Relaxed structures from a DFT study of SiH3 adsorbed on Ru/Si-terminated CsCl-type RuSi(110) precovered with 8.2 Cl per nm²

They can include metastable forms and reference structures, such as a clean host or a free molecule. Learned potentials proposed many of the starting structures, and made any amorphous part.

A slab (Cl8H3Ru32Si33), relaxed in rev-vdW-DF2 with the first 32 atoms held:
76
Lattice="10.1525 0 0 -3.3842 9.5719 0 0 0 22.5" pbc="T T F"
Ru 0.846 1.196 6
Si 3.384 1.196 6
Ru 5.922 1.196 6
Si 8.46 1.196 6
Si 0 3.59 6
Ru 2.538 3.59 6
Si 5.076 3.59 6
Ru 7.614 3.59 6
Ru -0.846 5.982 6
Si 1.692 5.982 6
Ru 4.23 5.982 6
Si 6.768 5.982 6
Si -1.692 8.375 6
Ru 0.846 8.375 6
Si 3.384 8.375 6
Ru 5.922 8.375 6
Si 0 0 8.072
Ru 2.538 0 8.072
Si 5.076 0 8.072
Ru 7.614 0 8.072
Ru -0.846 2.393 8.072
Si 1.692 2.393 8.072
Ru 4.23 2.393 8.072
Si 6.768 2.393 8.072
Si -1.692 4.786 8.072
Ru 0.846 4.786 8.072
Si 3.384 4.786 8.072
Ru 5.922 4.786 8.072
Ru -2.538 7.179 8.072
Si 0 7.179 8.072
Ru 2.538 7.179 8.072
Si 5.076 7.179 8.072
Ru 0.872 1.165 10.034
Ru 0.807 8.389 10.034
Ru 5.923 1.232 10.058
Ru 2.571 3.603 10.058
Si 5.049 3.551 10.123
Ru 7.655 3.59 10.089
Ru -0.87 5.991 10.082
Ru 4.218 6.02 10.089
Ru 5.938 8.356 10.083
Si 8.528 1.203 10.173
Si 0.07 3.603 10.201
Si 1.675 6.049 10.173
Si 6.775 5.992 10.159
Si -1.7 8.364 10.244
Si 3.373 8.446 10.201
Si 3.342 1.137 10.259
Ru 7.668 0.11 12.128
Si 6.775 2.349 12.098
Ru -0.654 2.41 12.095
Ru 5.824 4.645 12.08
Si 3.341 4.779 12.098
Ru 0.93 4.874 12.128
Ru 2.492 7.365 12.095
Ru 4.176 2.32 12.238
Ru 7.526 7.056 12.216
Si 8.38 4.703 12.333
Si 5.024 7.074 12.334
Ru -0.897 9.501 12.28
Si 0.038 0.025 12.457
Si 0.012 7.225 12.46
Si 5.196 0.097 12.924
Si 1.744 2.541 12.924
H 4.183 2.331 13.934
Cl 8.69 3.548 14.243
Si 5.174 3.723 14.216
Cl 3.835 6.981 14.246
Cl 9.028 0.104 14.35
Cl 0.475 6.155 14.351
Cl 7.24 6.646 14.542
Cl -1.006 9.352 14.622
Cl 5.539 0.128 15
Cl 1.659 2.876 15.001
H 6.145 3.012 15.089
H 4.188 4.407 15.094

A slab (Cl8H3Ru32Si33), relaxed in rev-vdW-DF2 with the first 32 atoms held:
76
Lattice="10.1525 0 0 -3.3842 9.5719 0 0 0 22.5" pbc="T T F"
Ru 0.846 1.196 6
Si 3.384 1.196 6
Ru 5.922 1.196 6
Si 8.46 1.196 6
Si 0 3.59 6
Ru 2.538 3.59 6
Si 5.076 3.59 6
Ru 7.614 3.59 6
Ru -0.846 5.982 6
Si 1.692 5.982 6
Ru 4.23 5.982 6
Si 6.768 5.982 6
Si -1.692 8.375 6
Ru 0.846 8.375 6
Si 3.384 8.375 6
Ru 5.922 8.375 6
Si 0 0 8.072
Ru 2.538 0 8.072
Si 5.076 0 8.072
Ru 7.614 0 8.072
Ru -0.846 2.393 8.072
Si 1.692 2.393 8.072
Ru 4.23 2.393 8.072
Si 6.768 2.393 8.072
Si -1.692 4.786 8.072
Ru 0.846 4.786 8.072
Si 3.384 4.786 8.072
Ru 5.922 4.786 8.072
Ru -2.538 7.179 8.072
Si 0 7.179 8.072
Ru 2.538 7.179 8.072
Si 5.076 7.179 8.072
Ru 5.943 1.175 10.005
Ru 7.641 3.577 10.005
Ru -0.836 6.001 10.017
Ru 0.831 8.361 10.017
Ru 0.797 1.24 10.069
Si -1.709 8.388 10.112
Ru 5.865 8.408 10.069
Si 3.452 1.172 10.197
Si 5.189 3.509 10.229
Si -0.069 3.602 10.214
Ru 2.568 3.575 10.2
Si 6.815 5.926 10.195
Si 1.698 5.979 10.173
Ru 4.254 5.96 10.2
Si 3.349 8.437 10.214
Si 8.411 1.232 10.273
Ru -2.551 7.243 12.052
Si -0.055 7.219 12.079
Ru -0.913 9.562 12.055
Ru 4.399 2.177 12.159
Si 3.761 4.519 12.169
Ru 6.182 4.697 12.158
Ru 0.678 4.881 12.165
Ru 2.392 7.307 12.166
Si 10.047 0.073 12.254
Ru -0.831 2.429 12.26
Si 1.682 2.442 12.269
Si 5.027 7.173 12.267
Ru 4.202 9.547 12.26
Si 6.758 2.399 12.997
Si -1.605 5.024 12.991
Si 1.493 9.409 12.992
H 0.843 4.758 13.846
Si 2.418 5.469 13.775
H 2.563 7.192 13.846
Cl -2.466 8.918 14.128
Cl 2.833 2.437 14.217
Cl 5.416 6.09 14.215
Cl -0.451 2.393 14.595
Cl 4.361 9.202 14.595
Cl 6.408 2.649 15.048
Cl -1.572 5.517 15.037
Cl 1.039 9.211 15.038
H 2.584 5.352 15.246

A slab (Cl8H3Ru32Si33), relaxed in rev-vdW-DF2 with the first 32 atoms held:
76
Lattice="10.1525 0 0 -3.3842 9.5719 0 0 0 22.5" pbc="T T F"
Ru 0.846 1.196 6
Si 3.384 1.196 6
Ru 5.922 1.196 6
Si 8.46 1.196 6
Si 0 3.59 6
Ru 2.538 3.59 6
Si 5.076 3.59 6
Ru 7.614 3.59 6
Ru -0.846 5.982 6
Si 1.692 5.982 6
Ru 4.23 5.982 6
Si 6.768 5.982 6
Si -1.692 8.375 6
Ru 0.846 8.375 6
Si 3.384 8.375 6
Ru 5.922 8.375 6
Si 0 0 8.072
Ru 2.538 0 8.072
Si 5.076 0 8.072
Ru 7.614 0 8.072
Ru -0.846 2.393 8.072
Si 1.692 2.393 8.072
Ru 4.23 2.393 8.072
Si 6.768 2.393 8.072
Si -1.692 4.786 8.072
Ru 0.846 4.786 8.072
Si 3.384 4.786 8.072
Ru 5.922 4.786 8.072
Ru -2.538 7.179 8.072
Si 0 7.179 8.072
Ru 2.538 7.179 8.072
Si 5.076 7.179 8.072
Ru 0.864 1.203 10.015
Ru 0.81 8.348 10.044
Ru 5.911 8.363 10.016
Ru 5.904 1.237 10.059
Ru 2.573 3.617 10.085
Ru -0.812 5.924 10.087
Ru 4.242 5.989 10.104
Si 6.758 5.989 10.102
Si 3.339 1.142 10.242
Si 8.506 1.178 10.166
Si 0.077 3.538 10.241
Si 5.071 3.576 10.202
Ru 7.594 3.61 10.183
Si 1.676 5.997 10.194
Si -1.73 8.384 10.178
Si 3.358 8.415 10.17
Ru 7.511 7.099 12.036
Ru 7.653 0.006 12.075
Ru -0.772 2.296 12.149
Si -1.547 4.734 12.137
Si 3.32 4.825 12.088
Ru 2.49 7.302 12.118
Ru 0.879 4.806 12.249
Ru -0.97 9.503 12.169
Ru 4.226 2.273 12.251
Si 6.74 2.328 12.252
Ru 5.754 4.766 12.252
Si 5.014 7.163 12.337
Si 0.057 7.226 12.374
Si 6.749 9.503 12.697
Si 5.131 0.028 12.819
Si 1.611 2.226 12.96
H 4.151 2.203 13.937
Cl 7.489 5.353 14.04
Cl 7.937 2.255 14.224
Si 4.603 3.822 14.197
Cl 3.81 7.116 14.289
Cl -0.661 8.088 14.308
Cl 0.734 5.089 14.591
H 3.381 4.394 14.826
Cl 6.368 9.112 14.754
Cl 5.415 0.14 14.923
Cl 1.703 2.05 15.061
H 5.598 3.531 15.271

A slab (Cl8H3Ru32Si33), relaxed in rev-vdW-DF2 with the first 32 atoms held:
76
Lattice="10.1525 0 0 -3.3842 9.5719 0 0 0 22.5" pbc="T T F"
Ru 0.846 1.196 6
Si 3.384 1.196 6
Ru 5.922 1.196 6
Si 8.46 1.196 6
Si 0 3.59 6
Ru 2.538 3.59 6
Si 5.076 3.59 6
Ru 7.614 3.59 6
Ru -0.846 5.982 6
Si 1.692 5.982 6
Ru 4.23 5.982 6
Si 6.768 5.982 6
Si -1.692 8.375 6
Ru 0.846 8.375 6
Si 3.384 8.375 6
Ru 5.922 8.375 6
Si 0 0 8.072
Ru 2.538 0 8.072
Si 5.076 0 8.072
Ru 7.614 0 8.072
Ru -0.846 2.393 8.072
Si 1.692 2.393 8.072
Ru 4.23 2.393 8.072
Si 6.768 2.393 8.072
Si -1.692 4.786 8.072
Ru 0.846 4.786 8.072
Si 3.384 4.786 8.072
Ru 5.922 4.786 8.072
Ru -2.538 7.179 8.072
Si 0 7.179 8.072
Ru 2.538 7.179 8.072
Si 5.076 7.179 8.072
Ru 5.912 8.387 9.998
Ru 0.889 1.217 10.055
Ru 5.901 1.19 10.095
Ru 2.552 3.581 10.138
Ru 4.222 5.963 10.053
Si 6.732 6.042 10.143
Ru 0.79 8.379 10.088
Si 8.487 1.123 10.189
Si 3.374 1.179 10.167
Si 0.04 3.527 10.196
Si 5.096 3.606 10.19
Ru 7.59 3.597 10.18
Ru -0.804 5.943 10.2
Si 1.682 5.968 10.15
Si 3.399 8.347 10.166
Si -1.775 8.428 10.214
Ru 9.323 2.23 12.119
Si -1.539 4.639 12.122
Si 3.41 4.868 12.09
Ru 2.486 7.132 12.064
Ru 7.446 7.221 12.118
Ru 4.229 9.434 12.117
Ru 2.546 0.027 12.228
Ru 4.299 2.373 12.215
Ru 5.821 4.871 12.246
Si -0.139 7.312 12.155
Si 5.07 0.04 12.33
Si 1.689 2.316 12.305
Si 6.774 2.305 12.258
Ru 0.89 4.667 12.286
Si 4.941 7.13 12.868
Si 6.676 9.444 12.919
H 4.204 2.235 13.935
Cl 7.643 5.516 13.975
Cl 0.649 6.483 14.085
Cl 7.897 2.438 14.246
Si 4.665 3.848 14.191
Cl 2.698 9.332 14.277
Cl 1.171 3.242 14.354
Cl -0.536 9.534 14.586
H 3.435 4.415 14.8
Cl 9.9 0.001 15.005
Cl 4.773 6.88 14.99
H 5.663 3.606 15.27

A slab (Cl8Ru32Si32), relaxed in rev-vdW-DF2 with the first 32 atoms held:
72
Lattice="10.1525 0 0 -3.3842 9.5719 0 0 0 22.5" pbc="T T F"
Ru 0.846 1.196 6
Si 3.384 1.196 6
Ru 5.922 1.196 6
Si 8.46 1.196 6
Si 0 3.59 6
Ru 2.538 3.59 6
Si 5.076 3.59 6
Ru 7.614 3.59 6
Ru -0.846 5.982 6
Si 1.692 5.982 6
Ru 4.23 5.982 6
Si 6.768 5.982 6
Si -1.692 8.375 6
Ru 0.846 8.375 6
Si 3.384 8.375 6
Ru 5.922 8.375 6
Si 0 0 8.072
Ru 2.538 0 8.072
Si 5.076 0 8.072
Ru 7.614 0 8.072
Ru -0.846 2.393 8.072
Si 1.692 2.393 8.072
Ru 4.23 2.393 8.072
Si 6.768 2.393 8.072
Si -1.692 4.786 8.072
Ru 0.846 4.786 8.072
Si 3.384 4.786 8.072
Ru 5.922 4.786 8.072
Ru -2.538 7.179 8.072
Si 0 7.179 8.072
Ru 2.538 7.179 8.072
Si 5.076 7.179 8.072
Ru 0.83 1.201 10.032
Ru 5.891 1.171 10.036
Ru 7.629 3.628 10.036
Ru 5.912 8.389 10.032
Ru 2.566 3.592 10.058
Ru -0.854 5.984 10.113
Ru 4.237 5.954 10.058
Ru 0.842 8.382 10.113
Si 3.376 1.229 10.233
Si 8.388 1.248 10.197
Si 5.135 3.548 10.243
Si 0.021 3.573 10.213
Si 1.719 5.963 10.206
Si 6.735 5.98 10.233
Si -1.711 8.389 10.163
Si 3.407 8.362 10.213
Si 10.091 0.043 12.027
Ru 7.553 0.05 12.134
Ru 9.239 2.435 12.134
Si 3.4 4.775 12.135
Si 0.048 7.145 12.066
Ru 2.45 0.013 12.152
Ru 4.3 2.335 12.203
Ru 0.912 4.674 12.165
Ru 6.001 4.74 12.204
Ru 2.667 7.154 12.165
Ru 7.573 7.258 12.152
Si -1.683 4.795 12.409
Si 1.688 9.561 12.408
Si 1.736 2.385 12.931
Si 6.787 2.38 12.885
Si 5.098 7.141 12.931
Cl -0.45 5.178 14.315
Cl 1.737 8.27 14.314
Cl -1.743 8.411 14.271
Cl 0.128 1.998 14.441
Cl 4.927 8.786 14.441
Cl 3.346 2.585 14.531
Cl 5.448 5.556 14.531
Cl 6.823 2.355 14.996
